First-principles data

* BiSiTe<sub>3</sub> (P-31m): r2SCAN + SOC (remark: The undoped crystal's own electrons and holes change the coefficient by 10 μV/K or more up to 10¹⁹ per cm³ at 600 K and up to 10¹⁹ at 900 K, and the second set's often at heavier doping and lower temperature too. Those values, of which some even have their sign reversed, hang on the gap, and on giving electrons and holes the same relaxation time. r2SCAN usually makes a gap too narrow. HSE06 gives these bands a gap of 0.34 eV) intrinsic a-axis thermopower at 300 K -324 μV/K, intrinsic a-axis thermopower at 600 K -188 μV/K, intrinsic a-axis thermopower at 900 K -116 μV/K, intrinsic c-axis thermopower at 300 K 239 μV/K, intrinsic c-axis thermopower at 600 K 211 μV/K, intrinsic c-axis thermopower at 900 K 198 μV/K
* CaAl<sub>2</sub>Te<sub>4</sub> (P4/nbm): r2SCAN+rVV10 formation energy per atom -0.92 eV/atom
* olivine cobalt orthosilicate: r2SCAN+U and HSE06 highest LO frequency of the IR-active modes 1034 cm-1
* AgC<sub>5</sub>O<sub>3</sub>NH<sub>4</sub>S (C2): r2SCAN and r2SCAN+rVV10 high-frequency dielectric constant 3.20, real part of the refractive index 1.79, refractive index anisotropy (Δn) 0.287, sub-bandgap reflectance 0.080, optical polarizability 15.8 Å³ per formula unit, highest LO frequency of the IR-active modes 3214 cm-1
* PdAsSe (P2<sub>1</sub>3): r2SCAN resistivity temperature coefficient α at 300 K 0.36 % per K, volume resistivity at 77 K 6.3 μΩ·cm, 8 nm wire resistivity at 300 K along the best of three axes 66 μΩ·cm, current-weighted average electron MFP ⟨ℓ⟩ at 300 K 5.7 nm, Drude relaxation time at 300 K 9.4 fs, electronic thermal conductivity from the Wiedemann–Franz law at 300 K 18 W/(m K)
* GaSe<sub>2</sub> (P1): r2SCAN+rVV10 and r2SCAN (remark: signs depend on the cell's orientation) piezoelectric stress coefficient e<sub>21</sub> 0.33 C/m², piezoelectric stress coefficient e<sub>22</sub> 0.96 C/m², piezoelectric stress coefficient e<sub>23</sub> 0.24 C/m², piezoelectric stress coefficient e<sub>24</sub> -0.32 C/m², piezoelectric stress coefficient e<sub>25</sub> -0.22 C/m², piezoelectric stress coefficient e<sub>26</sub> 0.25 C/m²
* alpha-titanium nitride iodide: HSE06 + SOC intrinsic c-axis thermopower at 300 K 940 μV/K, intrinsic c-axis thermopower at 600 K 563 μV/K, intrinsic c-axis thermopower at 900 K 444 μV/K
* YFeO<sub>4</sub> (I4<sub>1</sub>/amd), evaluated at temperature T = 300 K: r2SCAN+U intragranular κ<sub>lat</sub> along the a axis (grain size 100 nm) 5.0 W/(m K), lattice contribution to the thermal conductivity along b within one grain of size 100 nm 5.0 W/(m K), lattice thermal conductivity κ<sub>L</sub> of an individual 100 nm crystallite along the c axis 7.7 W/(m K)
* Ca2CrSbO6 (P21/c): r2SCAN+U and HSE06 highest LO frequency of the IR-active modes 766 cm-1
* tungsten(VI) oxide (WO<sub>3</sub>) (Im-3): r2SCAN + SOC (remark: The undoped crystal's own electrons and holes change the coefficient by 10 μV/K or more up to 10¹⁹ per cm³ at 900 K, and the second set's often at heavier doping and lower temperature too. Those values, of which some even have their sign reversed, hang on the gap, and on giving electrons and holes the same relaxation time. r2SCAN usually makes a gap too narrow. HSE06 gives these bands a gap of 1.89 eV) thermoelectric power of the undoped crystal at 600 K with density-of-states scattering -865 μV/K, thermoelectric power of the undoped crystal at 900 K with density-of-states scattering -583 μV/K
* hexagonal barium aluminate (P6<sub>3</sub>): r2SCAN pressure dependence ∂ν<sub>i</sub>/∂P of the highest-frequency vibration 5.8 cm-1/GPa, mode Grüneisen parameter of the highest-frequency phonon 0.58, minimum Grüneisen coefficient of vibrational modes with wavenumbers of at least 50 cm-1 -0.06, volumetric elastic modulus 92 GPa
* SrYAuSe3 (P21/m): HSE06 + SOC undoped Seebeck coefficient along the best-conducting direction at 600 K 76 μV/K, undoped Seebeck coefficient along the best-conducting direction at 900 K 53 μV/K, Seebeck coefficient α without doping (second most conductive axis, T = 600 K) -707 μV/K, Seebeck coefficient α without doping (second most conductive axis, T = 900 K) -541 μV/K, Seebeck coeff. (intrinsic, 3rd most conductive direction, 600 K) -163 μV/K, Seebeck coeff. (intrinsic, 3rd most conductive direction, 900 K) -71 μV/K